Calculations on substitutional hafnium on the silicon site next to substitutional magnesium on the silicon site (Hf$_{\mathrm{Si}}$–Mg$_{\mathrm{Si}}$) in alpha-quartz SiO$_{2}$ (charge -1, spin 1/2, about C1 symmetry, nucleus: O with 1 Si at 1.58 Å and 1 Mg at 1.88 Å, 2.41 Å from the atom with the most spin) with hybrid DFT (HSE06) (remark: HSE06, which gave the structure, may spread the hole too far) yield a net p spin on the atom (in its PAW sphere) of 0.156 electrons.

Calculations on the band of the umbrella of CH3 bonded to N (mixed with the antisymmetric deformation of CH3 bonded to Si; 4 modes per cell) at the reacting site after the step SiMe2(NMe2)2 → SiMe2(NMe2)* + NMe2* on bare monoclinic HfO2(-111) (1.3 nm² cell) with DFT-PBEsol (remark: not checked against measurements; the product may have lower forms) yield an infrared intensity (per cell, field normal to the surface) of 2.0 km/mol.

With r2SCAN on HSE06 geometries, we obtain for As on N's site next to P on N's site in wurtzite GaN (space group P63mc) (charge +1, spin 1/2, about C1 symmetry, nucleus: Ga with 3 N at 1.92 Å and 1 As at 2.35 Å, 2.35 Å from the atom with the most spin) a quadrupole coupling eQVzz/h of ⁶⁹Ga of 28.6 MHz and a net spin on the atom (in its Voronoi cell) of 0.065 electrons.

With HSE06 ΔSCF on r2SCAN+rVV10 geometries, we obtain for a C atom (in CH3; bonded to 3 H, and to Si of the surface) of reacted AlMeCl2 (split into AlCl3 (with Cl from the slab, with no bond to the surface) and CH3 (on Si)) on Si(100)-(2×1), with one Cl on each dimer atom (coverage 0.85 per nm²) (remark: its lab check passed, but had no case like this; other products may be lower) a core-level C 1s binding energy (from the vacuum level of the adsorbate-free surface, calibrated to one measured line) of 289.70 eV.

With PBEsol ΔSCF on r2SCAN geometries, we obtain for substitutional lanthanum on the aluminum site next to substitutional magnesium on the aluminum site (La$_{\mathrm{Al}}$–Mg$_{\mathrm{Al}}$) in corundum (Al$_{2}$O$_{3}$) (charge -1, atom: Al with 6 O at 1.79 to 1.99 Å, 2.8 Å from the defect) (remark: such values missed their lab check, which had only other elements) a core-level Al 2p binding-energy shift (relative to the perfect crystal) of -0.58 eV.